According to GAM, orthorhombic CsNO₂ (space group Imm2) has a calculated E_gap of 2.5 eV.